Task: estimate the r2SCAN meta-GGA result for Ni$_{2}$AuZn$_{3}$ (space group P4/mmm).
Answer: bare intraband plasma frequency ħω_p 6.47 eV, minimum unscreened ħω_p over polarizations 6.20 eV, lowest-energy plasmon 13.45 eV, localised surface plasmon Q factor (−ε$_{1}$/ε$_{2}$) for 633 nm light 0.78, opaque-surface solar absorptance α$_{sol}$ 34 % and luminous transmittance T$_{lum}$ for a 10 nm thin film 40 %

Task: estimate the r2SCAN meta-GGA result for YMg$_{2}$Pd$_{3}$ (space group P4/mmm).
Answer: bare intraband plasma frequency ħω_p 6.14 eV, minimum unscreened ħω_p over polarizations 5.92 eV, lowest-energy plasmon 9.81 eV, localised surface plasmon Q factor (−ε$_{1}$/ε$_{2}$) for 633 nm light 0.80, opaque-surface solar absorptance α$_{sol}$ 30 % and luminous transmittance T$_{lum}$ for a 10 nm thin film 41 %

Task: estimate the r2SCAN meta-GGA result for Y$_{3}$Al$_{2}$Sn$_{4}$ (space group C2/m).
Answer: bare intraband plasma frequency ħω_p 2.98 eV, minimum unscreened ħω_p over polarizations 2.66 eV, lowest-energy plasmon 13.84 eV, opaque-surface solar absorptance α$_{sol}$ 45 %, luminous transmittance T$_{lum}$ for a 10 nm thin film 18 % and hyperbolic bandwidth 0.00 eV

Q: What does r2SCAN meta-GGA give for Ba$_{3}$Ag$_{4}$In$_{4}$ (space group Immm)?
A: The bare intraband plasma frequency ħω_p is 3.88 eV, the minimum unscreened ħω_p over polarizations is 3.09 eV, the lowest-energy plasmon is 9.10 eV, the localised surface plasmon Q factor (−ε$_{1}$/ε$_{2}$) for 633 nm light is 1.3, the opaque-surface solar absorptance α$_{sol}$ is 33 % and the luminous transmittance T$_{lum}$ for a 10 nm thin film is 49 %.

Task: estimate the r2SCAN meta-GGA result for SrMg$_{7}$Ag$_{5}$ (space group Imm2).
Answer: bare intraband plasma frequency ħω_p 5.17 eV, minimum unscreened ħω_p over polarizations 4.97 eV, lowest-energy plasmon 9.29 eV, localised surface plasmon Q factor (−ε$_{1}$/ε$_{2}$) for 633 nm light 2.8, opaque-surface solar absorptance α$_{sol}$ 16 % and luminous transmittance T$_{lum}$ for a 10 nm thin film 43 %

Q: What does r2SCAN meta-GGA give for PdAu2Sn2Sb2 (space group C2/m)?
A: The bare intraband plasma frequency ħω_p is 5.97 eV, the minimum unscreened ħω_p over polarizations is 4.80 eV, the lowest-energy plasmon is 14.51 eV, the localised surface plasmon Q factor (−ε$_{1}$/ε$_{2}$) for 633 nm light is 0.53, the opaque-surface solar absorptance α$_{sol}$ is 28 % and the luminous transmittance T$_{lum}$ for a 10 nm thin film is 17 %.

Q: What does r2SCAN meta-GGA give for BaIr3Si2 (space group P6/mmm)?
A: The bare intraband plasma frequency ħω_p is 5.18 eV, the minimum unscreened ħω_p over polarizations is 2.96 eV, the lowest-energy plasmon is 12.69 eV, the localised surface plasmon Q factor (−ε$_{1}$/ε$_{2}$) for 633 nm light is 0.21, the opaque-surface solar absorptance α$_{sol}$ is 37 % and the luminous transmittance T$_{lum}$ for a 10 nm thin film is 34 %.

Task: estimate the r2SCAN meta-GGA result for YScPt$_{4}$Al$_{2}$ (space group P-6m2).
Answer: bare intraband plasma frequency ħω_p 4.60 eV, minimum unscreened ħω_p over polarizations 3.55 eV, lowest-energy plasmon 12.87 eV, localised surface plasmon Q factor (−ε$_{1}$/ε$_{2}$) for 633 nm light 0.13, opaque-surface solar absorptance α$_{sol}$ 41 % and luminous transmittance T$_{lum}$ for a 10 nm thin film 35 %

Task: estimate the r2SCAN meta-GGA result for antiperovskite Pr$_{3}$AlC.
Answer: bare intraband plasma frequency ħω_p 2.04 eV, lowest-energy plasmon 7.12 eV, opaque-surface solar absorptance α$_{sol}$ 50 %, luminous transmittance T$_{lum}$ for a 10 nm thin film 20 % and average interband ε₂ between 800 and 2500 nm 23

Task: estimate the r2SCAN meta-GGA result for VCrRuGe (space group F-43m).
Answer: bare intraband plasma frequency ħω_p 3.30 eV, lowest-energy plasmon 20.88 eV, opaque-surface solar absorptance α$_{sol}$ 47 %, luminous transmittance T$_{lum}$ for a 10 nm thin film 14 % and average interband ε₂ between 800 and 2500 nm 21

Q: What does r2SCAN+rVV10 give for La$_{3}$CoBi (space group Pm-3m)?
A: The bare intraband plasma frequency ħω_p is 2.68 eV, the lowest-energy plasmon is 9.72 eV, the opaque-surface solar absorptance α$_{sol}$ is 47 %, the luminous transmittance T$_{lum}$ for a 10 nm thin film is 30 % and the average interband ε₂ between 800 and 2500 nm is 34.

Q: What does r2SCAN meta-GGA give for Zr5N6 (space group C2/m)?
A: The bare intraband plasma frequency ħω_p is 4.51 eV, the minimum unscreened ħω_p over polarizations is 4.11 eV, the lowest-energy plasmon is 1.95 eV, the width of the transparent region above the plasmon frequency is 0.33 eV, the opaque-surface solar absorptance α$_{sol}$ is 54 % and the luminous transmittance T$_{lum}$ for a 10 nm thin film is 79 %.